{"compound": "cubic Laves phase HfZn2", "method": "rev-vdW-DF2", "density of states N(E) averaged over approximately E_F ± 0.2 eV [states/eV per atom]": 1.125}
{"compound": "ordered MoTaSe1.5Te2.5", "system": "isolated sheet", "method": "PBE+D3(BJ)", "density of states N(E) averaged over approximately E_F ± 0.2 eV [states/eV per atom]": 0.421}
{"compound": "B6 Gd1", "space_group": "Pm-3m", "method": "DFT (PBEsol)", "remark": "doubtful", "density of states N(E) averaged over approximately E_F ± 0.2 eV [states/eV per atom]": 0.277, "spin polarisation in the vicinity of the Fermi level [%]": -67.61}
{"compound": "Pt6 Sn1 Zn1", "space_group": "P4/mmm", "system": "+2.4% axial strain in the [001] direction", "method": "DFT (PBE)", "density of states N(E) averaged over approximately E_F ± 0.2 eV [states/eV per atom]": 0.730, "total energy per atom referenced to zero strain [meV/atom]": 4.439, "uniaxial stress (tension positive) [GPa]": 3.729}
{"compound": "Co1 Mn1 Sn2", "space_group": "Fm-3m", "system": "-2.4% equibiaxial strain in (111), other strain components zero", "method": "DFT (PBEsol)", "remark": "not the ground state", "density of states N(E) averaged over approximately E_F ± 0.2 eV [states/eV per atom]": 0.772, "Fermi-surface average of v_F [10⁵ m/s]": 2.196, "spin polarisation in the vicinity of the Fermi level [%]": 42.26, "largest local spin magnetic moment μ_spin [μB]": 0.262, "average of the two in-plane principal stresses (tension taken as positive) [GPa]": -0.360}
{"compound": "Ga2 N1 P1", "space_group": "P3m1", "method": "rVV10", "density of states N(E) averaged over approximately E_F ± 0.2 eV [states/eV per atom]": 0.086}
{"compound": "B4 V3", "space_group": "Immm", "system": "-0.8% biaxial strain parallel to (001)", "method": "DFT (LDA)", "density of states N(E) averaged over approximately E_F ± 0.2 eV [states/eV per atom]": 0.382, "total energy per atom referenced to zero strain [meV/atom]": 2.326, "average of the two in-plane principal stresses (tension taken as positive) [GPa]": -6.005}
{"compound": "PrTiO3", "space_group": "R-3c", "method": "DFT (PBE)", "density of states N(E) averaged over approximately E_F ± 0.2 eV [states/eV per atom]": 1.165, "spin polarisation in the vicinity of the Fermi level [%]": 72.84, "largest local spin magnetic moment μ_spin [μB]": 2.181, "experimental value": "PrTiO3 (phase not stated): ordered moment 1.35 μB (for Pr, 7 K, neutron diffraction)"}
{"compound": "Si2 Sn1", "space_group": "P3m1", "system": "with the lattice vectors of GeSi2", "method": "revPBE", "density of states N(E) averaged over approximately E_F ± 0.2 eV [states/eV per atom]": 0.092}
{"compound": "Cd1 Mn1 O2", "space_group": "R-3m", "system": "+1.2% biaxial strain parallel to (0001)", "method": "DFT (PBE)", "remark": "doubtful", "density of states N(E) averaged over approximately E_F ± 0.2 eV [states/eV per atom]": 0.155, "spin polarisation in the vicinity of the Fermi level [%]": 84.80}
{"compound": "Mo1 Pt1 Se4", "space_group": "P-6m2", "method": "DFT (r2SCAN)", "density of states N(E) averaged over approximately E_F ± 0.2 eV [states/eV per atom]": 0.550}
{"compound": "Ge3 Pd3 Ta1 Ti2", "space_group": "Amm2", "system": "-1.5% biaxial strain parallel to (100)", "method": "DFT (PBE)", "density of states N(E) averaged over approximately E_F ± 0.2 eV [states/eV per atom]": 0.513, "total energy per atom referenced to zero strain [meV/atom]": 5.387, "average of the two in-plane principal stresses (tension taken as positive) [GPa]": -3.688}
{"compound": "LiMnSb2", "space_group": "P4/nmm", "system": "on the lattice of MgMnSb2", "method": "DFT (PBEsol)", "remark": "doubtful", "density of states N(E) averaged over approximately E_F ± 0.2 eV [states/eV per atom]": 0.613}
{"compound": "Al1 C2 Zr1", "space_group": "P4/mmm", "method": "DFT (PBE)", "density of states N(E) averaged over approximately E_F ± 0.2 eV [states/eV per atom]": 0.614, "Fermi-surface average of v_F [10⁵ m/s]": 4.439, "modulus of rigidity (Hill average) [GPa]": 100.3, "Hill-averaged Young's modulus [GPa]": 255.5, "c11 [GPa]": 343.1, "c12 [GPa]": 123.5}
{"compound": "S1 Se1 Ti1", "space_group": "P3m1", "method": "PBE+D3(BJ)", "density of states N(E) averaged over approximately E_F ± 0.2 eV [states/eV per atom]": 0.253, "Fermi-surface average of v_F [10⁵ m/s]": 3.642, "modulus of rigidity (Hill average) [GPa]": 31.62, "Hill-averaged Young's modulus [GPa]": 76.33, "c11 [GPa]": 126.6, "c12 [GPa]": 27.12}
{"compound": "NaCl-type YBi", "method": "DFT (PBE)", "density of states N(E) averaged over approximately E_F ± 0.2 eV [states/eV per atom]": 0.150, "modulus of rigidity (Hill average) [GPa]": 30.42, "Hill-averaged Young's modulus [GPa]": 76.96, "c11 [GPa]": 130.3, "c12 [GPa]": 16.70, "c44 [GPa]": 19.48}